DFT results

amorphous InGaZnO4 cooled from the melt at 3 K/ps, Zn atom (bonded to 4 O at 1.89 to 2.04 Å), undefected host, quenched structure no. 5
functional: r2SCAN with semicore states
remark: such values missed their lab check; a learned potential made the glass
nuclear quadrupole coupling constant C_Q of ⁶⁷Zn: 18.6 MHz